We ran rev-vdW-DF2 on PF3 on Co(0001) and found that its zero-point energy change on adsorption is 0.05 eV, its net Bader charge on the adsorbate is -0.12 e, its work function change on adsorption (one adsorbate per 0.85 nm²) is 0.20 eV and its highest harmonic wavenumber of the adsorbate is 799 cm-1.
We ran rev-vdW-DF2 on Ir(CH2CHCH2)3 on Ir(211) and found that its zero-point energy change on adsorption is -0.1 eV, its net Bader charge on the adsorbate is -0.21 e, its work function change on adsorption (one adsorbate per 1.82 nm²) is -0.89 eV and its highest harmonic wavenumber of the adsorbate is 3095 cm-1.
When cyclo[CH2CH2CH2CH2CH2]/NiSi2(111) adsorption system (Si-terminated surface) is calculated with rev-vdW-DF2, the zero-point energy change on adsorption is 0 eV, the net Bader charge on the adsorbate is -0.05 e, the work function change on adsorption (one adsorbate per 1.15 nm²) is -0.12 eV and the highest harmonic wavenumber of the adsorbate is 2995 cm-1.
When HCHO on W(110) is calculated with rev-vdW-DF2, the zero-point energy change on adsorption is 0.04 eV, the net Bader charge on the adsorbate is -1.03 e, the work function change on adsorption (one adsorbate per 1.14 nm²) is -0.25 eV and the highest harmonic wavenumber of the adsorbate is 2956 cm-1.
When Si2H6 adsorbed on Ni/Si-terminated NiSi(111) is calculated with rev-vdW-DF2 (remark: some starts fell apart, so it may be short-lived), the zero-point energy change on adsorption is 0 eV, the net Bader charge on the adsorbate is -0.02 e, the work function change on adsorption (one adsorbate per 1.16 nm²) is -0.26 eV and the highest harmonic wavenumber of the adsorbate is 2146 cm-1.
When SiHBr3 on (131)-oriented C54 TiSi2 with a mixed Si/Ti terminating layer (crystal axes chosen so that a < b < c) is calculated with rev-vdW-DF2 (remark: some starts fell apart, so it may be short-lived), the zero-point energy change on adsorption is -0.02 eV, the net Bader charge on the adsorbate is -0.18 e, the work function change on adsorption (one adsorbate per 1.11 nm²) is -0.34 eV and the highest harmonic wavenumber of the adsorbate is 1956 cm-1.
We ran rev-vdW-DF2 on cyclic CH2CH2CH2CH2CH2CH2 adsorbed on the Ru(10-15) surface and found that its zero-point energy change on adsorption is -0.06 eV, its net Bader charge on the adsorbate is -0.01 e, its work function change on adsorption (one adsorbate per 1.35 nm²) is -0.53 eV and its highest harmonic wavenumber of the adsorbate is 2965 cm-1.
When RhF5 on Rh(111) is calculated with rev-vdW-DF2, the zero-point energy change on adsorption is 0.01 eV, the net Bader charge on the adsorbate is -1.32 e, the work function change on adsorption (one adsorbate per 1.01 nm²) is 1.52 eV and the highest harmonic wavenumber of the adsorbate is 576 cm-1.